Relaxed structures from a DFT study of EtSH adsorbed on Ge(111), with one H on each top Ge atom

They can include metastable forms and reference structures, such as a clean host or a free molecule. Learned potentials proposed many of the starting structures, and made any amorphous part.

A slab (C2Ge54H24S), relaxed in r2SCAN+rVV10 with the first 27 atoms held:
81
Lattice="11.9997 0 0 -5.9999 10.3921 0 0 0 31" pbc="T T F"
H 0 0 5
H 4 0 5
H 8 0 5
H -2 3.464 5
H 2 3.464 5
H 6 3.464 5
H -4 6.928 5
H 0 6.928 5
H 4 6.928 5
Ge 0 0 6.541
Ge 4 0 6.541
Ge 8 0 6.541
Ge -2 3.464 6.541
Ge 2 3.464 6.541
Ge 6 3.464 6.541
Ge -4 6.928 6.541
Ge 0 6.928 6.541
Ge 4 6.928 6.541
Ge 0 2.309 7.358
Ge 4 2.309 7.358
Ge 8 2.309 7.358
Ge -2 5.773 7.358
Ge 2 5.773 7.358
Ge 6 5.773 7.358
Ge -4 9.237 7.358
Ge 0 9.237 7.358
Ge 4 9.237 7.358
Ge 0.003 2.305 9.788
Ge 4.003 2.308 9.794
Ge 8.002 2.308 9.794
Ge -1.999 5.773 9.794
Ge 2.004 5.776 9.796
Ge 6.002 5.772 9.794
Ge -3.998 9.235 9.794
Ge 0.005 9.234 9.797
Ge 3.999 9.233 9.797
Ge 2.004 1.152 10.607
Ge 6.003 1.152 10.612
Ge 10.005 1.152 10.604
Ge 0.005 4.613 10.597
Ge 4.004 4.617 10.61
Ge 8.003 4.617 10.612
Ge -1.996 8.082 10.612
Ge 2.003 8.081 10.634
Ge 6.003 8.08 10.613
Ge 2.001 1.152 13.045
Ge 10.008 1.152 13.039
Ge 0.006 4.606 13.03
Ge 4.007 4.618 13.049
Ge 6.009 1.152 13.052
Ge 8.006 4.615 13.052
Ge -1.997 8.08 13.053
Ge 2.01 8.082 13.085
Ge 6.004 8.079 13.053
Ge 4.003 0.001 13.828
Ge 8.015 0.01 13.841
Ge -1.99 3.458 13.826
Ge 2.007 3.461 13.826
Ge 6.006 3.46 13.833
Ge -3.994 6.924 13.836
Ge 0.001 6.907 13.818
Ge -5.995 10.389 13.832
Ge 4.014 6.92 13.85
H 0.006 0.002 15.374
H 3.986 0.012 15.371
H 8.049 0.051 15.377
H -1.978 3.458 15.368
H 1.999 3.464 15.369
H 6.007 3.458 15.376
H -0.031 6.84 15.358
H -3.988 6.924 15.379
H 4.037 6.903 15.39
H 0.064 9.124 16.15
H 1.481 7.051 17.05
C 0.216 9.06 17.23
H -1.09 7.369 17.547
S 1.816 8.253 17.548
H 0.355 10.081 17.591
H -1.883 8.94 17.7
C -0.961 8.39 17.91
H -0.819 8.349 18.99

A slab (C2Ge54H24S), relaxed in r2SCAN+rVV10 with the first 27 atoms held:
81
Lattice="11.9997 0 0 -5.9999 10.3921 0 0 0 31" pbc="T T F"
H 0 0 5
H 4 0 5
H 8 0 5
H -2 3.464 5
H 2 3.464 5
H 6 3.464 5
H -4 6.928 5
H 0 6.928 5
H 4 6.928 5
Ge 0 0 6.541
Ge 4 0 6.541
Ge 8 0 6.541
Ge -2 3.464 6.541
Ge 2 3.464 6.541
Ge 6 3.464 6.541
Ge -4 6.928 6.541
Ge 0 6.928 6.541
Ge 4 6.928 6.541
Ge 0 2.309 7.358
Ge 4 2.309 7.358
Ge 8 2.309 7.358
Ge -2 5.773 7.358
Ge 2 5.773 7.358
Ge 6 5.773 7.358
Ge -4 9.237 7.358
Ge 0 9.237 7.358
Ge 4 9.237 7.358
Ge 0.002 2.308 9.793
Ge 4.001 2.305 9.788
Ge 8.003 2.308 9.794
Ge -1.998 5.772 9.794
Ge 2.001 5.777 9.796
Ge 6.003 5.772 9.794
Ge -3.997 9.235 9.794
Ge 0.005 9.233 9.797
Ge 3.999 9.234 9.798
Ge 2.004 1.152 10.607
Ge 6.002 1.152 10.603
Ge 10.004 1.152 10.611
Ge 0.004 4.617 10.609
Ge 4.003 4.613 10.597
Ge 8.004 4.617 10.612
Ge -1.995 8.08 10.613
Ge 2.004 8.081 10.635
Ge 6.003 8.082 10.612
Ge 2.009 1.152 13.045
Ge 6.001 1.153 13.038
Ge 0.004 4.618 13.048
Ge 4.005 4.606 13.03
Ge 10.001 1.153 13.051
Ge 8.005 4.615 13.052
Ge -1.993 8.079 13.053
Ge 2.002 8.084 13.087
Ge 6.008 8.08 13.053
Ge 0.009 0.001 13.828
Ge 7.997 0.012 13.84
Ge -1.992 3.461 13.833
Ge 2.006 3.461 13.826
Ge 6.004 3.458 13.825
Ge -3.992 6.924 13.836
Ge 0 6.92 13.85
Ge 4.013 6.907 13.818
Ge -1.992 10.389 13.832
H 0.031 0.011 15.371
H 4.012 0.002 15.374
H 7.967 0.055 15.376
H -1.988 3.459 15.375
H 2.018 3.465 15.368
H 5.995 3.457 15.368
H 4.051 6.839 15.358
H -3.994 6.924 15.379
H -0.021 6.901 15.389
H 3.951 9.12 16.147
H 2.513 7.055 17.025
C 3.783 9.06 17.225
S 2.177 8.258 17.522
H 5.081 7.368 17.568
H 3.64 10.083 17.58
H 5.874 8.938 17.728
C 4.949 8.391 17.926
H 4.789 8.353 19.003

A slab (C2Ge54H24S), relaxed in r2SCAN+rVV10 with the first 27 atoms held:
81
Lattice="11.9997 0 0 -5.9999 10.3921 0 0 0 31" pbc="T T F"
H 0 0 5
H 4 0 5
H 8 0 5
H -2 3.464 5
H 2 3.464 5
H 6 3.464 5
H -4 6.928 5
H 0 6.928 5
H 4 6.928 5
Ge 0 0 6.541
Ge 4 0 6.541
Ge 8 0 6.541
Ge -2 3.464 6.541
Ge 2 3.464 6.541
Ge 6 3.464 6.541
Ge -4 6.928 6.541
Ge 0 6.928 6.541
Ge 4 6.928 6.541
Ge 0 2.309 7.358
Ge 4 2.309 7.358
Ge 8 2.309 7.358
Ge -2 5.773 7.358
Ge 2 5.773 7.358
Ge 6 5.773 7.358
Ge -4 9.237 7.358
Ge 0 9.237 7.358
Ge 4 9.237 7.358
Ge 0.002 2.308 9.794
Ge 4.001 2.309 9.794
Ge 8.003 2.308 9.794
Ge -1.998 5.771 9.794
Ge 2.003 5.771 9.794
Ge 6.002 5.774 9.797
Ge -4 9.236 9.796
Ge 0.001 9.237 9.789
Ge 4.005 9.235 9.795
Ge 2.003 1.152 10.612
Ge 6.004 1.151 10.604
Ge 10.004 1.152 10.612
Ge 0.004 4.616 10.612
Ge 4.005 4.616 10.615
Ge 8.003 4.617 10.613
Ge -1.996 8.082 10.604
Ge 2.001 8.082 10.6
Ge 6.004 8.08 10.625
Ge 6.005 1.145 13.04
Ge -1.992 8.082 13.04
Ge 1.999 8.084 13.034
Ge 10.007 1.15 13.051
Ge 2.003 1.15 13.052
Ge 0.006 4.616 13.053
Ge 4.004 4.617 13.057
Ge 8.007 4.618 13.054
Ge 6.006 8.081 13.072
Ge 0.007 0 13.846
Ge -1.993 3.458 13.834
Ge 2.006 3.459 13.836
Ge 6.008 3.451 13.824
Ge -3.981 6.927 13.837
Ge 0.007 6.927 13.828
Ge 3.991 6.931 13.826
Ge -1.993 10.388 13.83
Ge 2.006 10.387 13.829
H 0.009 0.016 15.386
H 6.015 3.416 15.366
H -1.991 3.458 15.377
H 2.009 3.458 15.379
H -3.939 6.937 15.376
H 0.012 6.933 15.37
H 3.944 6.952 15.365
H -1.985 10.384 15.372
H 2.002 10.38 15.371
H 5.948 5.775 16.156
C 5.923 5.898 17.241
H 3.802 5.539 17.426
S 5.87 7.705 17.471
H 4.809 4.094 17.623
H 6.873 5.52 17.622
C 4.739 5.164 17.838
H 5.957 7.691 18.812
H 4.706 5.291 18.922
